DFT results

Crystal & Functional & Remark & Thermodynamic threshold (T = 0 K) [eV] \\
\hline
gas-phase ion-pair formation e⁻ + IrCp(CO)(PF3) → IrCp(CO)⁺ + PF3⁻ + e⁻ & ωB97M-V//ωB97X-D3(BJ) & not checked against measurements & 10.15 \\